We ran mBJ on chalcopyrite CuBSe2 (I-42d) (+3% uniaxial strain along [110], other dimensions held) and found that its calculated band gap E_g is 1.95 eV.
We ran HSE06 on Al5 P2 Sb3 (R3m) and found that its calculated band gap E_g is 1.04 eV.
We ran PBEsol on Al7 As2 Sb5 (R3m) and found that its B_0 is 57 GPa.
We ran HSE06 on Ag1 Sn1 Sr1 (Imm2) and found that its calculated band gap E_g is 0.00 eV.